ScAl3O6 [R3] by DFT-PBEsol -> total (electronic + ionic) dielectric constant 12.9
NiAs-type SnCu, (10-10) surface plane, 14.6 Å thick by DFT (LDA) (remark: doubtful: it includes the strain energy of another functional's geometry) -> surface energy per unit area 1.13 J/m2
monoclinic Ge3Si3N8 [Pm, #6], neutral V_N center (site 2 of 8), 28-atom supercell, elemental reference states by DFT-r2SCAN -> defect formation enthalpy ΔHf 3.71 eV
NiSi, (001)-oriented film, around 11 Å in thickness by DFT-PBEsol -> electron work function 4.78 eV
rhombohedral Ta2SiS2 [R-3m, #166] by PBE+D3(BJ) -> electronic DOS in a window of about ±0.2 eV centered on the Fermi energy 0.345 states/eV per atom
monoclinic GeSi2N4 [Pm, #6] by DFT-r2SCAN -> computed electronic band gap 4.16 eV
tetragonal CaMnCoP2 [I-4m2, #119], (100) surface plane, 3.8 Å thick by rev-vdW-DF2 (remark: doubtful) -> electronic DOS in a window of about ±0.2 eV centered on the Fermi energy 1.233 states/eV per atom
rhombohedral CoOs5 [R32, #155] by PET-OMat-S (machine-learned potential) -> mean atomic volume 13.8 Å³/atom
Zr2CS MAX phase, Hf_Zr center, doped with 25% hafnium by DFT (LDA) -> electronic DOS in a window of about ±0.4 eV centered on the Fermi energy 0.215 states/eV per atom
rhombohedral In4Ga4As4Bi3Sb [R3m, #160] by HSEsol -> computed electronic band gap 0.00 eV
WMoTeSe3, two-dimensional (2D) nanosheet by HSE06@PBE -> computed electronic band gap 1.84 eV
MgI2O6 [P3], sheet, 1 layer by HSEsol -> computed electronic band gap 4.21 eV